DFT results

r2SCAN predicts that W-site Si at the symmetric tilt grain boundary with (114) boundary plane and [1-10] tilt axis in C11b WSi2 (substituting on the most compressed W site, one antisite atom per 0.82 nm²) (remark: not checked against measurements) has a segregation energy from a substitutional site in bulk WSi2 (negative if bound) of -1.09 eV.